Computed values

With PBEsol on HSE06 geometries, we obtain for the titanium-phosphorus pair (Ti_Si–P_Si) in 4H-SiC (4H polytype, charge 0, spin 1/2, on the quasi-cubic site of Si and the quasi-cubic site of Si, about C1 symmetry, nucleus: C with 3 Si at 1.84 to 1.85 Å and 1 Ti at 2.11 Å, 2.11 Å from the atom with the most spin) a ¹³C isotropic hyperfine parameter a_iso of -10.5 MHz, a dipolar part of the ¹³C hyperfine interaction, (A∥ − A_iso)/2 of -0.66 MHz and a local spin population from Voronoi analysis of 0.015 electrons.
With r2SCAN on HSE06 geometries, we obtain for a substitutional niobium atom (Nb_C) in C (Fd3̄m, No. 227) (charge -1, spin 1, about Td symmetry, nucleus: C with 4 C at 1.54 Å, 4.36 Å from the atom with the most spin, mean of 12 alike) (remark: in a test radical the isotropic part was over 25% off the all-electron value) a ¹³C isotropic hyperfine parameter a_iso of 1.95 MHz and a dipolar part of the ¹³C hyperfine interaction, (A∥ − A_iso)/2 of 0.26 MHz.